Relaxed structures from a DFT study of F in place of O at the 180° domain wall on (100) in tetragonal BaTiO3

They can include metastable forms and reference structures, such as a clean host or a free molecule. Learned potentials proposed many of the starting structures, and made any amorphous part.

The defect with the wall at one place (Ba36FO107Ti36, charge +1), relaxed in r2SCAN+rVV10:
180
Lattice="8.3186 0 0 0 7.8106 0 -0.0004 0 35.1627" pbc="T T T"
Ba 4.144 0.02 0.002
Ba 8.303 0.02 0.002
O 2.064 1.972 0.002
O 6.224 1.972 0.002
Ba 4.144 3.925 0.002
Ba 8.303 3.925 0.002
O 2.064 5.877 0.002
O 6.224 5.877 0.002
O 2.114 0.019 1.956
O 6.273 0.019 1.957
O 0.103 1.972 1.961
Ti 1.932 1.973 1.954
O 4.262 1.972 1.961
Ti 6.091 1.973 1.954
O 2.114 3.925 1.956
O 6.273 3.925 1.957
O 0.103 5.878 1.961
Ti 1.932 5.878 1.954
O 4.262 5.878 1.961
Ti 6.091 5.878 1.954
Ba 4.086 0.02 3.907
Ba 8.245 0.02 3.907
O 2.111 1.972 3.916
O 6.27 1.972 3.916
Ba 4.086 3.925 3.907
Ba 8.245 3.925 3.907
O 2.111 5.878 3.916
O 6.27 5.877 3.916
O 2.108 0.02 5.87
O 6.268 0.019 5.871
O 0.104 1.972 5.865
Ti 1.927 1.972 5.853
O 4.263 1.972 5.865
Ti 6.087 1.972 5.853
O 2.108 3.925 5.87
O 6.268 3.925 5.871
O 0.104 5.878 5.865
Ti 1.927 5.877 5.851
O 4.263 5.878 5.865
Ti 6.086 5.878 5.851
Ba 4.087 0.02 7.81
Ba 8.246 0.02 7.81
O 2.114 1.973 7.826
O 6.272 1.972 7.826
Ba 4.087 3.924 7.81
Ba 8.246 3.925 7.81
O 2.113 5.878 7.827
O 6.272 5.877 7.828
Ti 1.931 5.877 9.749
Ti 6.088 5.878 9.749
O 2.111 0.02 9.782
O 6.27 0.018 9.782
O 0.107 1.972 9.77
Ti 1.93 1.972 9.753
O 4.266 1.972 9.774
Ti 6.091 1.973 9.752
O 2.112 3.926 9.782
O 6.27 3.925 9.782
O 0.106 5.878 9.773
O 4.265 5.878 9.773
Ba 4.091 0.021 11.712
Ba 8.251 0.019 11.71
O 2.112 1.973 11.738
O 6.285 1.972 11.734
Ba 4.091 3.924 11.712
Ba 8.251 3.926 11.71
O 2.115 5.878 11.742
O 6.272 5.877 11.742
O 2.112 0.02 13.691
O 6.279 0.017 13.693
O 0.102 1.972 13.687
Ti 1.931 1.972 13.657
O 4.277 1.972 13.671
Ti 6.112 1.973 13.654
O 2.112 3.926 13.691
O 6.28 3.926 13.693
O 0.105 5.878 13.686
Ti 1.931 5.877 13.652
O 4.269 5.877 13.693
Ti 6.097 5.878 13.653
Ba 8.265 0.022 15.619
Ba 4.11 0.052 15.586
O 2.121 1.973 15.639
O 6.283 1.971 15.64
Ba 4.11 3.892 15.586
Ba 8.265 3.922 15.619
O 2.09 5.878 15.663
O 6.271 5.877 15.668
O 2.087 0 17.58
O 0.104 1.972 17.58
Ti 1.929 1.972 17.579
O 4.268 1.972 17.58
Ti 6.094 1.973 17.579
O 2.087 3.947 17.58
O 6.256 3.947 17.58
F 0.029 5.878 17.58
Ti 2.226 5.877 17.58
O 4.158 5.878 17.58
Ti 6.054 5.878 17.58
O 6.256 7.806 17.58
Ba 8.263 0.022 19.541
O 2.118 1.973 19.521
O 6.28 1.972 19.52
Ba 8.263 3.922 19.541
O 2.087 5.878 19.497
O 6.268 5.877 19.491
Ba 4.107 0.053 19.574
Ba 4.108 3.892 19.574
O 2.112 0.019 21.473
O 6.279 0.017 21.471
O 0.096 1.972 21.471
Ti 1.93 1.972 21.502
O 4.271 1.972 21.487
Ti 6.111 1.973 21.505
O 2.112 3.926 21.473
O 6.279 3.927 21.471
O 0.099 5.878 21.471
Ti 1.93 5.878 21.508
O 4.263 5.878 21.464
Ti 6.097 5.878 21.508
O 2.059 1.972 23.426
O 6.231 1.971 23.428
O 2.063 5.878 23.422
O 6.22 5.877 23.421
Ba 4.14 0.021 23.451
Ba 8.299 0.02 23.452
Ba 4.14 3.924 23.451
Ba 8.299 3.926 23.452
O 2.011 0.018 25.381
O 6.17 0.018 25.381
Ti 2.192 1.973 25.413
O 4.022 1.972 25.394
Ti 6.354 1.973 25.415
O 8.184 1.972 25.399
O 2.011 3.925 25.381
O 6.17 3.925 25.381
Ti 2.194 5.879 25.418
O 4.023 5.877 25.395
Ti 6.351 5.879 25.419
O 8.181 5.878 25.395
O 2.017 1.972 27.34
O 6.175 1.972 27.341
O 2.016 5.877 27.339
O 6.176 5.877 27.339
Ba 0.041 0.021 27.357
Ba 4.2 0.021 27.356
Ba 0.041 3.925 27.357
Ba 4.2 3.924 27.356
O 2.019 0.019 29.296
O 6.179 0.019 29.296
Ti 2.201 1.974 29.314
O 4.024 1.972 29.302
Ti 6.36 1.974 29.314
O 8.184 1.972 29.302
O 2.019 3.925 29.296
O 6.179 3.924 29.296
Ti 2.201 5.879 29.316
O 4.024 5.877 29.301
Ti 6.36 5.879 29.317
O 8.183 5.878 29.302
Ba 0.042 0.021 31.26
Ba 4.201 0.021 31.26
O 2.017 1.972 31.251
O 6.177 1.972 31.252
Ba 0.042 3.925 31.26
Ba 4.201 3.925 31.26
O 2.018 5.877 31.251
O 6.177 5.877 31.251
O 2.014 0.019 33.211
O 6.173 0.019 33.211
Ti 2.196 1.973 33.213
O 4.025 1.972 33.206
Ti 6.356 1.974 33.213
O 8.184 1.972 33.206
O 2.014 3.924 33.211
O 6.173 3.925 33.211
Ti 2.196 5.879 33.213
O 4.025 5.878 33.206
Ti 6.356 5.879 33.214
O 8.184 5.878 33.206
